DFT results

Within GGA-PBEsol, rhombohedral TiHfCN in R$\bar{3}$m, #166 (+1% [11$\bar{2}$0] uniaxial strain) is found to have a cell parameter a of 3.133 Å, a length of lattice vector c of 30.37 Å, a density ρ of 9.685 g/cm³, a ⟨d$_{NN}$⟩ of 2.181 Å, a minimum distance from C to its nearest neighbors of 2.181 Å and a maximum first-shell bond length around carbon of 2.232 Å.
Within GGA-PBEsol, HfTiGe2Si2 in F222 is found to have a cell parameter a of 4.983 Å, a cell length b of 8.514 Å, a length of lattice vector c of 8.829 Å, a density ρ of 7.585 g/cm³, a ⟨d$_{NN}$⟩ of 2.623 Å and a minimum distance from Ge to its nearest neighbors of 2.613 Å.
Experimentally, Bi (phase not stated) has a density of 9.8 g/cm³ (solid phase). Within GGA-PBEsol, Bi in C2/m is found to have a cell parameter a of 6.959 Å, a cell length b of 6.280 Å, a length of lattice vector c of 3.305 Å, a density ρ of 10.71 g/cm³, a ⟨d$_{NN}$⟩ of 3.228 Å and an angle between the a and c axes of the conventional cell of 116.2 deg.
Within GGA-PBE, monoclinic FeCr$_2$S$_2$Se$_2$ in C2/m, #12 (under biaxial strain of +1.6% in the (001) plane) is found to have a cell parameter a of 12.87 Å, a cell length b of 3.548 Å, a length of lattice vector c of 6.157 Å, a density ρ of 5.095 g/cm³, a ⟨d$_{NN}$⟩ of 2.452 Å and a minimum distance from Se to its nearest neighbors of 2.483 Å.
Within GGA-PBE, orthorhombic Ho$_3$Cr$_6$NiC$_2$ in Ama2, #40 is found to have a cell parameter a of 14.51 Å, a cell length b of 9.607 Å and a length of lattice vector c of 5.002 Å.
rhombohedral ordered Sn$_{0.25}$Si$_{0.25}$Ge$_{0.5}$ in R3m, #160 (under biaxial strain of -2% in the (0001) plane) was studied in GGA-PBEsol, where its cell parameter a equals 4.035 Å, its length of lattice vector c equals 40.87 Å, its density ρ equals 5.049 g/cm³, its ⟨d$_{NN}$⟩ equals 2.461 Å, its minimum distance from Si to its nearest neighbors equals 2.383 Å and its maximum first-shell bond length around silicon equals 2.447 Å.
rhombohedral Ga$_3$AlAs$_2$Sb$_2$ in R3m, #160 (under biaxial strain of +0.75% in the (0001) plane) was studied in GGA-PBE, where its cell parameter a equals 4.277 Å, its length of lattice vector c equals 41.30 Å, its density ρ equals 4.794 g/cm³, its ⟨d$_{NN}$⟩ equals 2.560 Å, its minimum distance from Sb to its nearest neighbors equals 2.647 Å and its maximum first-shell bond length around antimony equals 2.696 Å.
When NaWO3 (Pm-3m) is measured, a = 3.84 Å (E2_1 (perovskite type)). Within r²SCAN, perovskite NaWO$_3$ is found to have a cell parameter a of 3.877 Å, a density ρ of 7.263 g/cm³ and a ⟨d$_{NN}$⟩ of 2.099 Å.